DFT-PBEsol gives the (100) surface of PtPdSi2 (Pmn21, no. 31) (5.3 Å film) an electronic density of states near the Fermi level (within about 0.2 eV) of 0.416 states/eV per atom.
DFT-r2SCAN gives Ni substituting for Al (NiAl) in ordered AlAs0.75P0.25 (P-43m, no. 215) (1 in 16) a substitution energy E_sub of 2.41 eV.
DFT (LDA) gives a nanosheet of B3P2N (Cmcm, no. 63) (1 layer) an ionization potential of 4.54 eV.
DFT-PBE gives W substituting for Ti (WTi) in TiMoAl4 (Amm2, no. 38) (under -1% of biaxial strain in the (010) plane (on the ordered crystal's own axes), 16.7% W) an electronic density of states near the Fermi level (within about 0.4 eV) of 0.604 states/eV per atom.
rev-vdW-DF2 gives Ge substituting for Si (GeSi) in ZnSiPAs (Cc, no. 9) (1 in 8) (remark: doubtful: it includes the strain energy of another functional's geometry) a substitution energy E_sub of 0.31 eV.
DFT-PBEsol predicts that the (11-20) surface of MoAs (P63/mmc) (5.0 Å film) has a ⟨dNN⟩ of 2.449 Å, a film thickness (nucleus to nucleus) of 3.962 Å and a shortest interatomic distance d_min of 2.342 Å.
HSE06@PBE gives a sheet of MoAsBr (R3m) (1 layer) (remark: doubtful) an ionization potential of 6.14 eV.
DFT-PBEsol predicts that anti-NiAs-type RhB has an electronic density of states near the Fermi level (within about 0.4 eV) of 0.131 states/eV per atom.
DFT-PBE gives F substituting for O (FO) (next to 1 Hf and 1 Zr) in ordered Hf0.25Zr0.75O2 (I-42m, no. 121) (1 in 16) (remark: doubtful: the moment doesn't fit the electron count, so bands are partly filled on this k-mesh) a calculated largest spacing between adjacent energy levels near the Fermi level of 3.309 eV and a calculated E_LUMO − E_HOMO of 0.000 eV.
DFT-PBEsol predicts that the (110) surface of MoN (I4/mmm, no. 139) (6.0 Å film) has a γ_surf of 2.00 J/m².
DFT-PBE predicts that the (010) surface of monoclinic Fe3Se4 (6.8 Å film) has a WF of 4.93 eV.
SevenNet-0 (machine-learned potential) gives SiSb2O7 (P63/m) a volume per atom of 15.1 Å3/atom.
PET-OMat-S (machine-learned potential) gives the (11-20) surface of ordered InP0.5Sb0.5 (P3m1, no. 156) (4.4 Å film) a γ_surf of 0.29 J/m².
DFT-PBEsol gives O substituting for P (OP) (next to 2 Al and 2 Ga) in ordered Ga0.375Al0.625P (P3m1, no. 156) (1 in 16) (remark: doubtful: the moment doesn't fit the electron count, so bands are partly filled on this k-mesh) a net spin magnetic moment per cell of 0.557 μB and a largest single-site spin moment (m_max) of 0.073 μB.
DFT (LDA) gives HgMg3S2Se2 (P3m1, no. 156) a calculated Eg (direct) of 1.035 eV.
DFT-PBEsol gives a neutral Sb-on-Na antisite (SbNa) (site 2 of 2) in Na6HgSb (P-6m2, no. 187) (24-atom cell, from the pure elements) an E_f of -0.62 eV.
PET-MAD-S 1.6 (machine-learned potential) predicts that CsSrCl3 (Cm, no. 8) (remark: doubtful) has a ΔHf of -2.64 eV atom⁻¹.
PET-MAD-S 1.6 (machine-learned potential) gives Mg6AlB3S12 (Pm, no. 6) a Hill shear modulus of 28.48 GPa, an E_Hill of 73.39 GPa, a max. Γ phonon freq. (computed cell) of 823.6 cm^-1, a ΔH_mix relative to Mg3B2S6 (Pnnm) and Mg3Al2S6 (Pnnm) of 9.831 meV atom⁻¹, a Poisson's ratio (Hill) of 0.289 and a longitudinal wave velocity of the polycrystalline aggregate of 6.390 km/s.
DFT-PBEsol gives P substituting for Si in diamond cubic Si (Fd-3m) (1 in 54) a lattice parameter a of 5.426 Å, an average nearest-neighbor distance at the 4-coordinate dopant site of 2.345 Å and a ΔV/V (per-atom volumes) of -0.492 %.
DFT-PBEsol gives Zn substituting for Co (ZnCo) in L11 CoPt (12.5% Zn) a lattice parameter a of 2.675 Å, a c lattice constant of 12.76 Å, an average nearest-neighbor distance at the 12-coordinate dopant site of 2.662 Å and a ΔV/V (per-atom volumes) of 0.883 %.
PET-MAD-S 1.6 (machine-learned potential) predicts that the (11-20) surface of Ga3AsSb2 (P3m1) (6.3 Å film) has a γ_surf of 0.59 J/m².
PBE+D3(BJ) gives Mg2ZnHgSeTe3 (Pm, no. 6) a ΔHf of -0.53 eV atom⁻¹.
PW91 gives the (11-20) surface of InAu2Bi (P-6m2, no. 187) (8.8 Å film) (remark: doubtful: it includes the strain energy of another functional's geometry) a γ_surf of 0.52 J/m².
PET-MAD-S 1.6 (machine-learned potential) gives Sn substituting for Al (SnAl) in Al2Cu (Immm, no. 71) (1 in 18) a substitution energy E_sub of 1.12 eV.